First-principles data

At the r²SCAN-L level, Ti₂SiGeO₈ [#119] shows a conduction-band effective mass of 4.86 mₑ.
At the r2SCAN level, CdAl₂Pd₉ [#164] (on the lattice of Pd9CdIn2) shows a calculated band gap E_g of 0.00 eV.